1:2 ordered perovskite Ba3MgNb2O9
functional: r²SCAN
electron polaron mass: 1.9 m₀

β-PbF2(110)/cubic KZnF3(110) interface
functional: r²SCAN+rVV10 with HSE06 band edges
remark: this method missed its lab check
electron barrier from KZnF3 into PbF2: -0.55 eV

orthorhombic Y3TaO7(010)/orthorhombic Bi2GeO5(100) interface
functional: r²SCAN+rVV10 with HSE06 band edges
remark: this method missed its lab check
electron barrier from Bi2GeO5 into Y3TaO7: 1.52 eV

cubic MgTiIrGa (F-43m), mobile electrons
functional: HSE06 + spin-orbit coupling
absolute Seebeck coefficient S(T = 900 K) at doping level N = 1e+18 cm⁻³: -836 μV/K
absolute Seebeck coefficient S(T = 900 K) at doping level N = 1e+19 cm⁻³: -665 μV/K
absolute Seebeck coefficient S(T = 900 K) at doping level N = 1e+20 cm⁻³: -468 μV/K
absolute Seebeck coefficient S(T = 900 K) at doping level N = 1e+21 cm⁻³: -276 μV/K

orthorhombic La4Rh2Ir (Fdd2), Ir-193 Mossbauer data
functional: r²SCAN
Ir quadrupole splitting: -3.36 mm/s
principal component of the electric field gradient at the iridium site: -21.5 ×10²¹ V/m²
(V_xx − V_yy)/V_zz at the Ir site: 0.30

SrMgIrZn2 (P4/mmm), 193Ir Mössbauer spectrum
functional: r²SCAN
Ir quadrupole splitting: 2.54 mm/s
principal component of the electric field gradient at the iridium site: 16.5 ×10²¹ V/m²
(V_xx − V_yy)/V_zz at the Ir site: 0.00

tetragonal Fr2AuI5 (I4mm), Au-197 Mossbauer data
functional: r²SCAN+rVV10
Au quadrupole splitting: 0.53 mm/s
principal component of the electric field gradient at the gold site: 4.97 ×10²¹ V/m²
(V_xx − V_yy)/V_zz at the Au site: 0.00

tetragonal TaNi14Si (P4/mmm)
functional: r²SCAN
ρλ along the worst axis: 18.6 ×10⁻¹⁶ Ω m²
degree of spin polarization of the current: 33 %

cubic MnNiPtIn (F-43m)
functional: r²SCAN
remark: elastically unstable
single-crystal elastic constant C11: 118 GPa
single-crystal elastic constant C12: 171 GPa
single-crystal elastic constant C44: 76.4 GPa

rhombohedral PbBi6Te10 (R-3m)
functional: r²SCAN+rVV10
one-dimensional r.m.s. amplitude of vibration of lead atoms at 298 K: 0.119 Å
one-dimensional r.m.s. amplitude of vibration of bismuth atoms at 298 K: 0.117 Å
one-dimensional r.m.s. amplitude of vibration of tellurium atoms at 298 K: 0.106 Å

monoclinic YSnF7 (P2_1/c), Sn on the Y site (Sn_Y), Δμ at the growth limit of lowest defect ΔH_f
functional: r²SCAN with HSE06 band edges
formation energy ΔE_f with the Fermi level at the center of the bandgap: -0.54 eV

CdSi(As1−xPx)2 (x = 0.893) (I-42d), disordered solid solution
functional: HSE
computed bowing parameter b of the energy gap: 0.37 eV